Simulation summary

Calculations on monoclinic ZnIn₆Sn (C2/m) with r2SCAN yield a reflectance (450 nm) of 90 %, a reflectance (550 nm) of 89 %, a reflectance (633 nm) of 88 % and a reflectance (650 nm) of 88 %.

Calculations on tetragonal AgCuZnGeTe₄ (I4̄) with r²SCAN+rVV10 yield a field gradient Vzz (Ag) of -0.99 ×10²¹ V/m², a field gradient's asymmetry (Ag) of 0.00, a field gradient Vzz (Cu) of -1.41 ×10²¹ V/m², a field gradient's asymmetry (Cu) of 0.00, a quadrupole coupling size (Cu) of 7.49 MHz and a highest NQR line (Cu) of 3.74 MHz.

Calculations on Mo12AlGe3 (Pmmm) with r2SCAN yield a states at the Fermi level per eV per atom of its element (Mo 4d) of 0.57, a states at the Fermi level per eV per atom of its element (Al 3p) of 0.13, a states at the Fermi level per eV per atom of its element (Ge 4s) of 0.009 and a states at the Fermi level per eV per atom of its element (Ge 4p) of 0.11.

Calculations on orthorhombic Na₄AgVCl₈ (Cmmm) with r²SCAN+U+rVV10 yield an electrons per atom (filled shells, Ag 4d) of 9.9, a band centre from the valence band top (filled shells, Ag 4d) of -1.82 eV, an electrons per atom (filled shells, V 3d) of 3.4, a band centre from the valence band top (filled shells, V 3d) of -2.17 eV, an electrons per atom (filled shells, Cl 3p) of 5.6 and a band centre from the valence band top (filled shells, Cl 3p) of -2.77 eV.

Calculations on Na2MnN2 (Ibam) with r2SCAN yield an electron mass (along c) of 0.66 m_e, an electron mass (along a) of 4.2 m_e and an electron mass (along b) of 6.9 m_e.

Calculations on tetragonal Sr₂NiTaO₆ (I4/m) with r²SCAN+U yield an energy of formation of -2.8 eV per atom.

Calculations on orthorhombic Rb₂AuBr (Cmcm) with r²SCAN+rVV10 yield an electrons per atom (filled shells, Rb 4p) of 6.0, a band centre from the valence band top (filled shells, Rb 4p) of -11.71 eV, an electrons per atom (filled shells, Au 5d) of 9.9, a band centre from the valence band top (filled shells, Au 5d) of -2.95 eV, an electrons per atom (filled shells, Br 4p) of 5.8 and a band centre from the valence band top (filled shells, Br 4p) of -3.44 eV.

With r²SCAN+rVV10, we obtain for triclinic MgAs₂I₈ (P1̄) an energy of formation of -0.5 eV per atom.

Calculations on tetragonal LaRuPdSi₂ (I4̄m2) with r2SCAN yield a quadrupole coupling size (Ru) of 58.0 MHz, a highest NQR line (Ru) of 17.4 MHz, a field gradient Vzz (Si) of -2.29 ×10²¹ V/m² and a field gradient's asymmetry (Si) of 0.77.

With r2SCAN, we obtain for rhombohedral PdGaO₂ (R3̄m) a volume of 11 Å³ per atom.

Calculations on orthorhombic SrPtAgAl₅ (Imm2) with r2SCAN yield a shear modulus of 52.0 GPa, a Young's modulus of 130 GPa, a Poisson ratio of 0.25, a density of 5.65 g/cm³, a hydrostatic bulk modulus of 84.9 GPa and a universal anisotropy index of 0.05.

With r2SCAN, we obtain for Rb2PaOs3O12 (C2) a volume of 16 Å³ per atom.

With r²SCAN+rVV10, we obtain for rhombohedral Pb₇SBr₁₂ (R3̄) a nearest neighbours (Pb–Br) of 3.00 Å and a nearest neighbours (Pb–S) of 3.01 Å.

With r2SCAN, we obtain for La2AuAl3 (P63/mmc) a reflectance (450 nm) of 58 %, a reflectance (550 nm) of 58 %, a reflectance (633 nm) of 59 % and a reflectance (650 nm) of 59 %.

With r2SCAN, we obtain for orthorhombic SrCoSi₂ (Cmcm) a states at the Fermi level of 0.42 per eV per atom.

Calculations on PdSc6Se3S2 (C2/m) with r2SCAN yield a states at the Fermi level per eV per atom of its element (Pd 4d) of 0.095, a states at the Fermi level per eV per atom of its element (Sc 3d) of 0.81, a states at the Fermi level per eV per atom of its element (Se 4p) of 0.072 and a states at the Fermi level per eV per atom of its element (S 3p) of 0.039.

With r²SCAN+rVV10, we obtain for triclinic C₂₂H₁₈O₈ (P1̄) an electron mass (at 4° from a) of 2.0 m_e, an electron mass (at 8° from [111]) of 6.6 m_e and an electron mass (at 12° from [01−1]) of 31 m_e.

Calculations on orthorhombic ordered K₀.₂₅Na₀.₇₅Br (Cmmm) with r²SCAN+SOC yield a valence spin splitting of 0.00 meV, a valence spin splitting coefficient α of 0.00 eV Å, a conduction spin splitting of 0.00 meV and a conduction spin splitting coefficient α of 0.00 eV Å.

Calculations on monoclinic Li₄Mn₃V(PO₄)₄ (Pm) with HSE06 yield a calculated band gap of 3.7 eV.

With r²SCAN+rVV10, we obtain for TlNpCl5 (C2/c) a volume of 30 Å³ per atom.

With r2SCAN, we obtain for tetragonal ordered ZrFeRhGa₀.₅Al₀.₅ (P4̄m2) a reflectance (450 nm) of 48 %, a reflectance (550 nm) of 45 %, a reflectance (633 nm) of 43 % and a reflectance (650 nm) of 43 %.

Calculations on monoclinic CdReO₄Cl (C2/m) with r2SCAN yield an energy above hull of 11 meV/atom, a cohesive energy of 4.67 eV/atom, a density of 4.59 g/cm³ and a formation energy with spin-orbit coupling of -1.618 eV/atom.

With r²SCAN+U, we obtain for trigonal CoPt₂O₆ (P3̄1m) a states at the Fermi level of 0.19 per eV per atom.

With r2SCAN, we obtain for cubic Nd₆Mg₂₃C (Fm3̄m) a permittivity at 633 nm (ε1) of -10 and a permittivity at 633 nm (ε2) of 24.